r²SCAN ΔSCF on r²SCAN+rVV10 geometries gives a surface O atom (bonded to 3 Hf, and to Hf of the adsorbate; 1.0 Å below the adsorbate-free surface's top heavy atom) beside the adsorbed product of the step (O)2Hf(NEtMe)2* + H2O → (O)2Hf(NEtMe)(OH)* + HNEtMe (earlier: Hf(NEtMe)4 binds at O-H and loses NEtMe as HNEtMe, then the grafted group loses NEtMe as HNEtMe to another O-H) on hydroxylated monoclinic HfO2(-111), with 2.3 terminal OH and 2.3 bridging OH per nm² (coverage 0.76 per nm²) (remark: its lab check passed, but had no case like this; the product may have lower forms) a binding energy E_b of the oxygen 1s level with respect to the vacuum level of the surface without adsorbates (calibrated to one measured line) of 535.36 eV, a XPS chemical shift of O 1s from the substrate component of 0.16 eV, an O 1s initial-state shift vs. the substrate line of 0.17 eV and a core-hole screening contribution to the O 1s BE shift relative to the substrate signal of -0.01 eV.
HSE06 ΔSCF on r²SCAN+rVV10 geometries gives a surface O atom (bonded to 2 Al; 4.2 Å below the adsorbate-free surface's top heavy atom) beside intact adsorbed ZrCl4 on amorphous Al2O3 with 7.2 F per nm² (coverage 0.90 per nm²) (remark: its lab check passed, but had no case like this; one small patch, and a learned potential made the glass; the surface is metastable, as it has a lower form; a bond of the surface opens) a binding energy E_b of the oxygen 1s level with respect to the vacuum level of the surface without adsorbates (calibrated to one measured line) of 537.24 eV and a XPS chemical shift of O 1s from the substrate component of -0.48 eV.